Simulation summary

With transition-state theory on ωB97M-V//r²SCAN+rVV10, we obtain for (cyclopentadienyl)tris(dimethylamido)zirconium adsorbed on a full inhibitor layer of aniline (bound by aniline + OH* → C6H6N* + H2O; 4.2 per nm²) on amorphous HfO2 surface with an OH density of 6.7 nm⁻² (1.19 nm² supercell) (remark: not checked against measurements; one patch of a glass that a learned potential made; with estimated vibrations) an Arrhenius activation energy Ea,des for desorption of the intact molecule, T = 250 °C of 0.75 eV, a log10 of the rate coefficient for molecular desorption in s⁻¹ at 150 °C of 10.1, a log10 of the rate coefficient for molecular desorption in s⁻¹ at 250 °C of 11.8 and a log10 of the rate coefficient for molecular desorption in s⁻¹ at 350 °C of 12.9.